At the HSE06 on r²SCAN geometries level, an O atom (bonded to 3 In and 1 Zn; 3.41 Å from the defect) at an O vacancy with one H 2.2 Å away (charge -1; as H on metal; the missing O was bonded to 2 In and 1 Zn; the metals nearest to the vacant site are In at 1.6 Å, In at 1.8 Å, Zn at 2.3 Å, In at 3.2 Å and In at 3.3 Å) in amorphous indium-zinc oxide (1:1 In:Zn) (remark: such values missed their lab check; a learned potential made the glass; the structure isn't a minimum in HSE06; it may ionize in a larger cell; metals trap two of the electrons, and in HSE06 such forms are almost never as stable as charge +1; the sign means little, as η is near 1) shows a ¹⁷O quadrupole coupling constant (C_Q) of -1.32 MHz.
According to LAK on r²SCAN geometries, an O atom (bonded to 3 Ga; 3.33 Å from the defect) at interstitial H (charge +1; as a hydroxyl; nearest metals Ga at 2.3 Å, Ga at 2.7 Å, In at 2.7 Å, Ga at 2.8 Å and Ga at 2.9 Å) in amorphous indium-gallium oxide (1:2 In:Ga) (remark: such values missed their lab check; a learned potential made the glass; includes a lasting rearrangement of the glass) has a ¹⁷O quadrupole coupling constant (C_Q) of 6.30 MHz.
At the LAK on r²SCAN geometries level, an O atom (neighbours Zn at 1.86 Å (which has 4 O), In at 2.04 Å (6 O), In at 2.17 Å (5 O); 2.55 Å from the defect) at interstitial H (charge -1; as H on metal; nearest metals In at 1.9 Å, In at 2.0 Å, Zn at 2.8 Å, In at 2.9 Å and Zn at 3.1 Å) in amorphous indium-zinc oxide (1:2 In:Zn) (remark: such values missed their lab check; a learned potential made the glass; usually not the lowest form at this charge) shows a ¹⁷O quadrupole coupling constant (C_Q) of 4.05 MHz and an asymmetry parameter η of the electric field gradient tensor of 0.54.
At the LAK on r²SCAN geometries level, an O atom (bonded to 2 In and 1 Ga; 3.62 Å from the defect) at interstitial H (charge -1; as a hydroxyl; nearest metals Ga at 2.4 Å, Ga at 2.5 Å, In at 3.1 Å, Ga at 3.3 Å and Ga at 3.3 Å) in amorphous multicomponent oxide with In, Ga and Zn cations in a mole ratio of 1:2:1 (remark: such values missed their lab check; a learned potential made the glass; metals trap two of the electrons, and in HSE06 such forms are almost never as stable as charge +1; includes a lasting rearrangement of the glass) shows a ¹⁷O quadrupole coupling constant (C_Q) of 4.19 MHz.